DFT results

SNF in P$\bar{4}$2$_{1}$c, no. 114; HSE06+D3(BJ); theoretical smallest direct gap: 5.022 eV; median energy of the optical transitions: 10.80 eV
Ag2CuS2 in P21/c; r²SCAN; density of states within about 0.2 eV of the Fermi level: 0.380 states/eV per atom
Co$_{4}$SiGe in Pmc2$_{1}$, no. 26; HSEsol (remark: doubtful: the cell isn't fully relaxed); theoretical band gap: 0.00 eV
NaNbO3 in Pm-3m, at 2 GPa; GGA-PBEsol (remark: doubtful); mean electron effective mass: 0.38 electron masses
Ta$_{3}$Cu$_{5}$ in P4/mmm, no. 123; GGA-PBEsol; volume: 13.8 Å³ per atom
Y$_{2}$Ga$_{2}$Ti$_{2}$N in I4/mmm, no. 139; GGA-PBEsol; formation energy: 0.02 eV per atom
YBi$_{2}$Cu$_{3}$O$_{6}$ in C2/m, no. 12; r²SCAN; volume: 16.5 Å³ per atom
Ni4InSn2Sb in Pmm2; PET-OMat-S (machine-learned potential); volume: 16.7 Å³ per atom
lithium orthoarsenate in P$\bar{4}$3n, no. 218, +3% biaxial strain in the (001) plane; PBE0-1/3; theoretical band gap: 7.45 eV
C$_{20}$H$_{12}$F$_{2}$N$_{4}$O$_{4}$ in C2/c, no. 15, +1% biaxial strain in the (100) plane; rVV10; longest distance from N to its first shell of neighbours: 1.355 Å; strain normal to the (100) plane: -1.320 %
BeMg$_{3}$S$_{2}$Se$_{2}$ in R3m, no. 160; GGA-PBEsol; mean electron effective mass: 0.24 electron masses
Ta$_{2}$V$_{3}$W in R$\bar{3}$m, no. 166, -1% biaxial strain in the (11-20) plane; HISS+SOC; density of states within about 0.2 eV of the Fermi level: 0.220 states/eV per atom
AlGaS$_{2}$Te in P4$_{3}$, no. 78; HSE; volume: 26.0 Å³ per atom
Au$_{4}$Ni in I4/mmm, no. 139; HISS; density of states within about 0.2 eV of the Fermi level: 0.258 states/eV per atom
Sr2Pd4ZnSi3 in P-4m2; WC; density of states within about 0.2 eV of the Fermi level: 0.512 states/eV per atom
HfZrNi4 in F-43m; SevenNet-l3i5 (machine-learned potential); lowest optical phonon at the zone centre (negative if imaginary): 84.34 cm⁻¹
Hf$_{3}$Sc$_{3}$Ru$_{4}$Ir$_{2}$ in P4/mmm, no. 123; r²SCAN; density: 12.12 g/cm³; mean distance to the nearest neighbour: 2.771 Å; lattice constant a: 4.550 Å; lattice constant c: 9.661 Å; mean distance from the Sc site to its 8 nearest neighbours: 2.787 Å
C$_{3}$HClO$_{3}$ in P2$_{1}$/c, no. 14; PBEsol+D3; mean electron effective mass: 4.08 electron masses
RuCo2Ni2Si10 in R3m; SevenNet-l3i5 (machine-learned potential); elastic constant C44: 34.83 GPa; Poisson's ratio (Hill average): 0.422; longitudinal speed of sound in a polycrystal: 6.402 km/s; transverse speed of sound in a polycrystal: 2.345 km/s; elastic Debye temperature: 333.9 K
Ca$_{4}$Cu$_{8}$SnGeAs$_{6}$ in I$\bar{4}$2m, no. 121; r2SCAN+SOC; density of states within about 0.4 eV of the Fermi level: 0.265 states/eV per atom
GaAlNBi in Pmn2$_{1}$, no. 31, on the lattice of GaAlNSb; rev-vdW-DF2; density of states within about 0.2 eV of the Fermi level: 0.304 states/eV per atom
Hf2Nb3Te4 in Cm, +1.2% shear strain between [001] and [010]; r²SCAN; density of states within about 0.2 eV of the Fermi level: 0.392 states/eV per atom; energy relative to the unstrained cell: 0.560 meV/atom; shear stress: 0.646 GPa
InNiGaF$_{6}$ in P312, no. 149; HSE; density: 4.057 g/cm³; lattice constant a: 5.255 Å; mean distance from the Ni site to its 4 nearest neighbours: 2.020 Å
CrIBr$_{2}$ in C2, no. 5, spins alternating (100) planes; rVV10; volume: 29.9 Å³ per atom